Formula  System  Method  Remark  ¹¹⁵In nuclear quadrupole coupling constant (C_Q) [MHz]
a-InGaZnO4 (cooling rate 270 K/ps)  In atom (bonded to 5 O; to 6 O without the defect; 2.54 Å from the defect) at an O vacancy (charge 0; the missing O was bonded to 2 In and 1 Ga; nearest metals Ga at 1.7 Å, In at 2.0 Å, In at 2.5 Å, Zn at 2.9 Å and In at 3.0 Å)  LAK on r2SCAN geometries  such values missed their lab check, which had only other elements; a learned potential made the glass  271